First-principles data

Within r2SCAN+rVV10 with independent particles and HSE06's gap, at long wavelengths, Mg2WTe2Cl4 in P3m1 is found to have a Δn(ω→0) in the IPA of 0.544 and an independent-particle refractive index in the long-wavelength limit of 2.63.

ilmenite-type CaO3Pb in R-3, no. 148 was studied in r2SCAN with independent particles and r2SCAN's gap, at long wavelengths, where its Δn(ω→0) in the IPA equals 0.084 and its independent-particle refractive index in the long-wavelength limit equals 2.17.

Within r2SCAN with independent particles and HSE06's gap, at long wavelengths, AsCd2FO4 in C2/c, no. 15 is found to have a Δn(ω→0) in the IPA of 0.019 and an independent-particle refractive index in the long-wavelength limit of 1.76.

K16O12Si7 in P-43n, no. 218 was studied in r2SCAN with independent particles and HSE06's gap, at long wavelengths, where its Δn(ω→0) in the IPA equals 0.000 and its independent-particle refractive index in the long-wavelength limit equals 1.93.

Within r2SCAN with independent particles and HSE06's gap, at long wavelengths, Ga2Te3 in Cc is found to have a Δn(ω→0) in the IPA of 0.080 and an independent-particle refractive index in the long-wavelength limit of 3.06.

Within r2SCAN with independent particles and HSE06's gap, at long wavelengths, AgAsMoO6 in P2_12_12_1, no. 19 is found to have a Δn(ω→0) in the IPA of 0.193 and an independent-particle refractive index in the long-wavelength limit of 2.08.

Within r2SCAN+rVV10 with independent particles and G0W0's gap, at long wavelengths, monoclinic GeP in C2/m is found to have a Δn(ω→0) in the IPA of 0.042 and an independent-particle refractive index in the long-wavelength limit of 3.35.

HgTeO3 in Pnma was studied in r2SCAN with independent particles and HSE06's gap, at long wavelengths, where its Δn(ω→0) in the IPA equals 0.038 and its independent-particle refractive index in the long-wavelength limit equals 2.15.

Within r2SCAN+rVV10 with independent particles and HSE06's gap, at long wavelengths, AgAlCd2Se4 in I-42m, no. 121 is found to have a Δn(ω→0) in the IPA of 0.024 and an independent-particle refractive index in the long-wavelength limit of 2.45.

Within r2SCAN+rVV10 with independent particles and HSE06's gap, at long wavelengths, Cs4SeTe3Zr in P2_1/m, no. 11 is found to have a Δn(ω→0) in the IPA of 0.062 and an independent-particle refractive index in the long-wavelength limit of 2.15.

Within r2SCAN with independent particles and HSE06's gap, at long wavelengths, AgAs3O12Ti2 in R-3c, no. 167 is found to have a Δn(ω→0) in the IPA of 0.040 and an independent-particle refractive index in the long-wavelength limit of 1.89.

Within r2SCAN with independent particles and r2SCAN's gap, at long wavelengths, Cs2CaPbH6 in P4/mmm is found to have a Δn(ω→0) in the IPA of 1.642 and an independent-particle refractive index in the long-wavelength limit of 3.34.

HgK2SnTe4 in I-42m, no. 121 was studied in r2SCAN+rVV10 with independent particles and HSE06's gap, at long wavelengths, where its Δn(ω→0) in the IPA equals 0.414 and its independent-particle refractive index in the long-wavelength limit equals 2.88.

Within r2SCAN+rVV10 with independent particles and HSE06's gap, at long wavelengths, BrCuP4S3 in P-1, no. 2 is found to have a Δn(ω→0) in the IPA of 0.212 and an independent-particle refractive index in the long-wavelength limit of 2.43.

CsS3Ta in P6_3mc, no. 186 was studied in r2SCAN+rVV10 with independent particles and HSE06's gap, at long wavelengths, where its Δn(ω→0) in the IPA equals 0.214 and its independent-particle refractive index in the long-wavelength limit equals 2.53.

Within r2SCAN+rVV10 with independent particles and HSE06's gap, at long wavelengths, IRaTe in C2/m, no. 12 is found to have a Δn(ω→0) in the IPA of 0.626 and an independent-particle refractive index in the long-wavelength limit of 2.68.

Within r2SCAN+rVV10 with independent particles and HSE06's gap, at long wavelengths, PSbSe3 in R3m, no. 160 is found to have a Δn(ω→0) in the IPA of 0.793 and an independent-particle refractive index in the long-wavelength limit of 5.59.

F15Hg8O4Sb3 in P1, no. 1 was studied in r2SCAN with independent particles and HSE06's gap, at long wavelengths, where its Δn(ω→0) in the IPA equals 0.393 and its independent-particle refractive index in the long-wavelength limit equals 1.81.

KP2Re in P6_3/mmc, no. 194 was studied in r2SCAN+rVV10 with independent particles and G0W0's gap, at long wavelengths, where its Δn(ω→0) in the IPA equals 0.881 and its independent-particle refractive index in the long-wavelength limit equals 3.51.

F6K2Se in P-3m1, no. 164 was studied in r2SCAN with independent particles and HSE06's gap, at long wavelengths, where its Δn(ω→0) in the IPA equals 0.027 and its independent-particle refractive index in the long-wavelength limit equals 1.63.

Al2CaSe4 in Cccm, no. 66 was studied in r2SCAN with independent particles and G0W0's gap, at long wavelengths, where its Δn(ω→0) in the IPA equals 0.096 and its independent-particle refractive index in the long-wavelength limit equals 2.25.

O2RbSb in C2/c, no. 15 was studied in r2SCAN with independent particles and HSE06's gap, at long wavelengths, where its Δn(ω→0) in the IPA equals 0.159 and its independent-particle refractive index in the long-wavelength limit equals 1.87.

Br6In2Zr in R-3, no. 148 was studied in r2SCAN+rVV10 with independent particles and HSE06's gap, at long wavelengths, where its Δn(ω→0) in the IPA equals 0.099 and its independent-particle refractive index in the long-wavelength limit equals 2.24.

Within r2SCAN with independent particles and HSE06's gap, at long wavelengths, HfO2Se2Zr in P2_1, no. 4 is found to have a Δn(ω→0) in the IPA of 0.017 and an independent-particle refractive index in the long-wavelength limit of 2.71.

O5PTa in Pnma, no. 62 was studied in r2SCAN with independent particles and HSE06's gap, at long wavelengths, where its Δn(ω→0) in the IPA equals 0.051 and its independent-particle refractive index in the long-wavelength limit equals 1.79.

Cl10PtSc6 in P-1, no. 2 was studied in r2SCAN+rVV10 with independent particles and HSE06's gap, at long wavelengths, where its Δn(ω→0) in the IPA equals 0.407 and its independent-particle refractive index in the long-wavelength limit equals 2.66.

Within r2SCAN+rVV10 with independent particles and G0W0's gap, at long wavelengths, BaLiSb in P6_3/mmc, no. 194 is found to have a Δn(ω→0) in the IPA of 0.136 and an independent-particle refractive index in the long-wavelength limit of 2.79.

Within r2SCAN+rVV10 with independent particles and r2SCAN+rVV10's gap, at long wavelengths, demicheleite-(Cl) (BiClS) is found to have a Δn(ω→0) in the IPA of 0.237 and an independent-particle refractive index in the long-wavelength limit of 2.77.

Within r2SCAN with independent particles and HSE06's gap, at long wavelengths, SrMg2N2 in P-3m1 is found to have a Δn(ω→0) in the IPA of 0.075 and an independent-particle refractive index in the long-wavelength limit of 2.24.

Within r2SCAN with independent particles and HSE06's gap, at long wavelengths, AsBBa3O3 in P6_3/mmc, no. 194 is found to have a Δn(ω→0) in the IPA of 0.002 and an independent-particle refractive index in the long-wavelength limit of 2.21.

O5Sb4 in Imm2, no. 44 was studied in r2SCAN with independent particles and HSE06's gap, at long wavelengths, where its Δn(ω→0) in the IPA equals 0.003 and its independent-particle refractive index in the long-wavelength limit equals 2.16.

Br4Cs2S in P4/mmm, no. 123 was studied in r2SCAN+rVV10 with independent particles and HSE06's gap, at long wavelengths, where its Δn(ω→0) in the IPA equals 0.473 and its independent-particle refractive index in the long-wavelength limit equals 1.94.